1. cyclo[C(CH₂CH₃)CH₂CH₂CH₂CH₂CH]* on Mo(321): r2SCAN+rVV10//rev-vdW-DF2 (remark: the same calculation in rev-vdW-DF2 missed its lab check on binding energies) adsorption free energy in the harmonic approximation at 200 °C and 10 Pa -0.92 eV, adsorption free energy in the harmonic approximation at 300 °C and 10 Pa -0.63 eV, adsorption free energy in the harmonic approximation at 400 °C and 10 Pa -0.34 eV
2. B diffusion in bulk bcc W: RPBE (remark: the same calculation in r2SCAN missed its lab check) migration barrier of the interstitial B 1.57 eV
3. process e⁻ + CHF₂CHF₂ → CHF₂CHF⁻ + F (DEA, gas phase, product anion as loosely associated fragments), parent molecule: 1,1,2,2-tetrafluoroethane: PBE0-D3(BJ)//ωB97X-D3(BJ) (remark: not checked against measurements) thermochemical threshold at 0 K 3.24 eV
4. gaseous TiHBr3: ωB97X-D3(BJ) dipole moment 0.13 D
5. diamond-cubic germanium (space group Fd-3m), hydrogen interstitial defect (Hᵢ), at the measured lattice, charge +1, D3d symmetry: DFT-HSE06 average distance between the defect H and its 2 neighbouring Ge atoms in a supercell of 64 lattice sites sampled at a single k-point 1.648 Å
6. an isolated pair of neutral S and Rh atoms, lowest electronic state found, head-on collision, by centre-of-mass energy: scalar-relativistic Hartree-Fock (remark: not checked against measurements) turning-point distance for a collision energy of 1 eV 1.823 Å, turning-point distance for a collision energy of 3 eV 1.692 Å, turning-point distance for a collision energy of 10 eV 1.479 Å, turning-point distance for a collision energy of 30 eV 1.254 Å, turning-point distance for a collision energy of 100 eV 1.006 Å, turning-point distance for a collision energy of 300 eV 0.790 Å
7. nickel monoaluminide (space group Pm-3m): PBEsol on rescaled r2SCAN geometries (remark: not checked against measurements) area-normalized bulk ballistic conductance G_bal/A along [001] at 300 K 0.995 ×10¹⁵ S/m²
8. t-Hf₀.₅Zr₀.₅O₂ (101) slab in vacuum (P42/nmc, 6 cation layers), indexed with a = 3.6 Å, b = 3.6 Å, c = 5.2 Å, alternating Hf/Zr layers, coverage of 2 H₂O per 45 Å² surface cell on each side: r2SCAN+rVV10 (remark: not checked against measurements) formation energy relative to monoclinic P21/c bulk and gas-phase H₂O at 0 K 196.1 meV per cation, ΔE_bulk of the parent phase relative to the m-phase (P21/c) 94.9 meV per cation
9. suspended 3-cation-layer-thick membrane cut parallel to the (100) plane of polar orthorhombic HfO₂ (Pmn2_1), indices in the a, b, c = 3.4, 5.1, 3.8 Å setting, adsorbate-free: HSE06 on r2SCAN+rVV10 geometries (remark: not checked against measurements) ΔE_bulk of the parent phase relative to the m-phase (P21/c) 135.6 meV per cation
10. layered hexagonal polymorph of Al₀.₆₇Sc₀.₃₃N (kept unbuckled) containing 4.17% calcium in its cation sublattice and 4.17% oxygen in its anion sublattice, zero pressure, one Al₃₀Sc₁₆Ca₂N₄₆O₂ SQS: DFT-PBEsol (remark: not checked against measurements) lattice constant a 3.452 Å, c-axis length 4.324 Å
11. Si0.5Ge0.5(100)-(2×1), with one H on each dimer atom, band of the bend of GeH bonded to Ge and two Si (2 modes per cell) at the reacting site after the step Si-H* + HfCl4 → Si-HfCl3* + HCl, 1.2 nm² cell: DFT-PBEsol (remark: not checked against measurements; one random arrangement of the alloy; the product may have lower forms; rough, from few k-points) IR intensity per cell summed over both in-plane directions 730 km/mol
12. fluorinated (0001)-oriented alpha-phase Al₂O₃, fluorine areal density 15.3×10¹⁴ cm⁻², reaction Al* + 3 F* + 2 Hacac(g) → Al vacancy + AlF(acac)2(g) + 2 HF(g) at a top Al atom (originally bonded to 3 O and 3 F), 1.37 nm² slab cell: RPBE//r2SCAN+rVV10 (remark: r2SCAN+rVV10 missed its lab check on which materials etch) overall ΔE per removed atom 1.93 eV
13. the gas-phase dissociation SiHClI → SiHCl + I: r2SCAN-D4//ωB97X-D3(BJ) (remark: not checked against measurements) BDE at 0 K 2.25 eV
14. uncovered (111) face of iridium, surface Ir atom (bonded to 9 Ir, and to O of the adsorbate; level with the adsorbate-free surface's top heavy atom) beside intact adsorbed MeOH, adsorption density 0.98 nm⁻²: r2SCAN+rVV10 Ir-Ir bond length (min) 2.69 Å, maximum Ir–Ir bond length 2.73 Å, surface–adsorbate Ir–O bond length 2.23 Å
15. porous organosilicate glass (SiCOH) with two methyl groups to three Si (modelled as Si27C18O45H54), one HF molecule, at one cell's bottleneck, centred 2.18 Å from the nearest atom of the undisturbed glass, closest contact H to H 2.25 Å, at the transition state: r2SCAN+rVV10 (remark: the glass is a bond-switching model; a lower path may be missing) molecular Bader charge -0.02 e, molecular bond length d 0.937 Å, max. glass-atom displacement 0.56 Å, glass strain energy 0.08 eV
16. substitutional W on the Ru site at the Σ3 (111)[1-10] symmetric tilt grain boundary of CsCl-type RuAl, solute at its minimum-energy site, area per solute 0.62 nm²: DFT-r2SCAN shortest W-Ru distance from the solute 2.38 Å, shortest W-Al distance from the solute 2.60 Å, atoms-in-molecules (AIM) charge of the W solute atom -0.02 e, atomic magnetic moment of the W solute, Hirshfeld partitioning 0.00 Bohr magnetons, Voronoi volume of the W solute 13.9 Å³
17. amorphous SiO2 with 4.1 OH per nm², Cl atom (bonded to B; accepting an H bond from O; one of 3 alike) of intact adsorbed BCl3, coverage 0.69 per nm²: r2SCAN ΔSCF on r2SCAN+rVV10 geometries (remark: its lab check passed, but had no case like this; one small patch, and a learned potential made the glass; the surface is metastable, as it has a lower form) chlorine 2p3/2 ionisation energy referred to the adsorbate-free surface's vacuum level after calibration against a single measured line 205.13 eV
18. zinc(II) oxide (space group P6₃mc), lithium interstitial at the I_2 intrinsic stacking fault on the (0001) plane, defect charge of +1: DFT-r2SCAN (remark: not checked against measurements) minimum segregation energy over sites in the planar fault, for the side of the polar fault on which the defect has the lower energy, negative if bound to the fault -0.232 eV
19. (110)-oriented niobium with a clean surface, etch step SF6(g) → 5 F (each on 3 Nb) + SF (on 3 Nb) (SF6 breaking its S-F bond), 1.23 nm² slab cell: transition-state theory on rev-vdW-DF2//r2SCAN+rVV10 (remark: not checked against measurements) lg(r/s⁻¹) per free surface site at 600 °C, starting from the gas at a pressure of 1 Torr 4.4
20. amorphous InGaZnO₄ with a low mass density of 5.53 g cm⁻³, In atom (neighbours O at 2.05, 2.09, 2.15 and 2.40 Å; nearest metal Ga at 2.89 Å; 1.83 Å from the defect) at an O vacancy (charge +1; the missing O was bonded to 1 In and 2 Ga; nearest metals Ga at 1.7 Å, In at 1.8 Å, Ga at 2.5 Å, Zn at 3.4 Å and In at 3.4 Å): LAK on r2SCAN geometries (remark: a learned potential made the glass; this form is never the stable one in HSE06) l = 0 component of the spin population in the atom's PAW augmentation sphere 0.039 electrons, p-orbital spin population in the atom's PAW sphere 0.052 electrons, on-site d spin population (PAW sphere) 0.018 electrons
21. gas-phase ion-pair formation e⁻ + Ti(NCO)(OMe)3 → Ti(NCO)(OMe)2⁺ + OCH3⁻ + e⁻: PBE0-D3(BJ)//ωB97X-D3(BJ) (remark: not checked against measurements) thermochemical threshold at 0 K 9.69 eV
22. cubic boron nitride, carbon on the boron site (CB): DFT-r2SCAN distance between C and its nearest neighbor N in the 0 charge state 1.46 Å, C off-site displacement, q = 0 0.31 Å, distance between C and its nearest neighbor N in the -1 charge state 1.48 Å, C off-site displacement, q = -1 0.66 Å
23. Ti(N(CH₃)₂)(NH)* → Ti(NH)* + N(CH₃)₂* on the N/Ti-terminated TiN(100) surface: RPBE//rev-vdW-DF2 (remark: this method puts whole depositions too far uphill) reaction energy with each species adsorbed separately 1.40 eV
24. the gas-phase abstraction Ru(CH2CHCHCH2)(PhEt) + Cl → Ru(cyclo[C(CHCH3)CHCHCHCHCH])(CH2CHCHCH2) + HCl, PhEt: ethylbenzene: PW6B95-D3(BJ)//ωB97X-D3(BJ) (remark: the same calculation in ωB97M-V missed its lab check on transition metals' reaction enthalpies) ΔH_rxn at 298 K -64.9 kJ mol⁻¹
25. gaseous SiCl(CH3)2(OCHO): ωB97X-D3(BJ) dipole moment 0.45 D
26. gas-phase dissociative ionization e⁻ + GeEtCl3 → GeCl3 + C2H5⁺ + 2 e⁻: ωB97M-V//ωB97X-D3(BJ) (remark: not checked against measurements) thermochemical threshold at 0 K 11.23 eV
27. wet-chemical step in which aqueous OH⁻ breaks the Si-Br bond on post-halogen-etch silicon (modeled as the cluster SiH₂(SiH₃)-Br), direct mechanism with no adduct intermediate, 3 additional explicit waters, etchant concentration 1 mol/L: PBE0-D3(BJ)/SMD//B3LYP-D4 (remark: this method missed its lab check) Gibbs free energy of the reactant complex relative to the separated reactants at 25 °C 33.5 kJ mol⁻¹, G_rel of the product complex (25 °C, reference: infinitely separated reactants) -94.0 kJ mol⁻¹
28. a-InZnO (In:Zn = 1:1), O atom (neighbours Zn at 1.96 Å (which has 4 O), Zn at 2.03 Å (4 O), In at 2.05 Å (5 O), In at 2.42 Å (3 O); 3.21 Å from the defect) at an O vacancy holding one H (charge -1; as H on metal; the missing O was bonded to 1 In and 3 Zn; nearest metals Zn at 1.8 Å, Zn at 2.1 Å, In at 2.2 Å, Zn at 2.4 Å and Zn at 3.3 Å): DFT-r2SCAN (remark: not checked against measurements; a learned potential made the glass; it may ionize in a larger cell; metals trap two of the electrons, and in HSE06 such forms are almost never as stable as charge +1; without the cell's charged background, about 0.2 eV higher per unit of positive charge; with the core hole its sign may differ) initial-state contribution to the O 1s binding energy shift from the average over O atoms in the defect-free film 0.27 eV, O 1s binding energy shift without final-state effects, relative to the same atom in the absence of the defect -0.22 eV
29. gas-phase reaction Ir(CH2CHCHCH2)Cp → IrCp + CH2CHCHCH2: ωB97M(2)//PBE0-D3(BJ) (remark: not checked against measurements) enthalpy of reaction at 298 K 492.3 kJ mol⁻¹
30. gaseous MoH5⁺, triplet, rearranged, cation of: molybdenum pentahydride: ωB97X-D3(BJ) Hirshfeld charge q(Mo) 0.84 e, lowest net atomic charge on H from Hirshfeld population analysis -0.06 e, most positive H net atomic charge by Hirshfeld partitioning 0.06 e, Hirshfeld spin population ρ_spin(Mo) 1.91, per-atom H Hirshfeld spin population 0.02
31. copper dialuminide (space group I4/mcm), freestanding 0.8 nm (100) film, atomic layers: 8, termination: Al on both faces, as-cut spacing to next Al layer: 1.09 Å, temperature: 300 K, transport direction: [010]: DFT-r2SCAN (remark: not checked against measurements) ballistic conductance normalised to width 7.79 G₀/nm, area-normalized ballistic conductance 0.755 ×10¹⁵ S/m², ballistic G/A as a fraction of the bulk value 0.813, electrical conductivity normalized to the bulk value for the same constant relaxation time 0.897
32. gaseous GaCl3(py), name: trichloro(pyridine)gallium: ωB97X-D3(BJ) vibrational zero-point energy 2.622 eV